formula, symmetry, method, remark, direct-transition absorption onset at α = 1 × 10⁴ cm⁻¹ [eV], computed absorption onset energy minus bandgap [eV], direct-transition absorption onset at α = 10 × 10⁴ cm⁻¹ [eV], "linear absorption coefficient (direct transitions, 589 nm) [per μm]", ideal PCE at 0.5 μm absorber thickness (direct transitions only) [%]
C16H12N2O2, "P2_1/c, monoclinic", r2SCAN+rVV10 shifted to the HSE06 gap, -, 2.81, 0.12, 2.83, 0.00, 6.6
SiCCl3F3, "C2/m, monoclinic", r2SCAN+rVV10 shifted to the HSE06 gap, -, 7.87, 0.15, 8.07, 0.00, 0.0
gallium tin fluoride GaSnF4, "C2/m, monoclinic", r2SCAN shifted to the HSE06 gap, -, 4.68, 0.20, 4.86, 0.00, 0.0
Li2CsTeI, "I4mm, tetragonal", r2SCAN+rVV10 shifted to the HSE06 gap, -, 3.93, 0.30, 4.56, 0.00, 0.2
C20H24Cl4N6Zn2, "P-1, triclinic", r2SCAN+rVV10 shifted to the HSE06 gap, -, 3.80, 0.03, 3.87, 0.00, 0.3
TbBrCl2, "C2/m, monoclinic", r2SCAN+rVV10 shifted to the HSE06 gap, 4f levels left out, 5.60, 0.29, 5.75, 0.00, 0.0
Cs2HfB2O6, "R-3m, rhombohedral", r2SCAN+rVV10 shifted to the HSE06 gap, -, 6.62, 0.91, 7.35, 0.00, 0.0
Ac3NpO6Cl3, P63/m, r2SCAN shifted to the HSE06 gap, -, 3.31, 0.06, 4.71, 0.00, 1.2
KICl2, P21/c, r2SCAN+rVV10 shifted to the HSE06 gap, -, 3.53, 0.07, 3.83, 0.00, 1.1
radium strontium titanium oxide Ra2SrTi3O9, "Cmm2, orthorhombic", r2SCAN shifted to the HSE06 gap, -, 3.85, 0.49, 4.12, 0.00, 0.5
KBaLaBr6, P-31c, r2SCAN+rVV10 shifted to the HSE06 gap, -, 5.75, 0.19, 5.89, 0.00, 0.0
C17H14CuN5S, "P-1, triclinic", r2SCAN+rVV10 shifted to the HSE06 gap, -, 3.05, 0.21, 4.78, 0.00, 3.7